Task: estimate the TASK result for GaAlSbAs (P1).
Answer: onset of strong absorption (10 per μm) 2.585 eV, reflectance at 589 nm 29.56 %, refractive index at 589 nm 3.376, extinction coefficient at 589 nm 0.152, refractive index at 193 nm 1.484 and extinction coefficient at 193 nm 2.701